Task: estimate the DFT-HSE06 result for the (Oᵢ + Cᵢ) complex in diamond cubic Si (charge +1, spin 1/2, about Cs symmetry, nucleus: Si with 4 Si at 2.32 to 2.36 Å, 3.38 Å from the atom with the most spin, mean of 2 alike) (remark: sensitive to the k-mesh).
Answer: local spin population from Voronoi analysis 0.041 electrons, atomic s spin population ρs (PAW sphere) 0.005 electrons, net p-electron spin within the atom's projector augmented-wave sphere 0.017 electrons and Nd↑ − Nd↓ in the atom's PAW sphere 0.001 electrons

Q: What does PBEsol on HSE06 geometries give for the (Va_C + Va_C) complex in 4H-SiC [P6₃mc] (4H polytype, charge -1, spin 1/2, on the quasi-cubic site of C and the quasi-cubic site of C, about C1 symmetry, nucleus: Si with 3 C at 1.88 to 1.89 Å, with the most spin)?
A: The local spin population from Voronoi analysis is 0.305 electrons.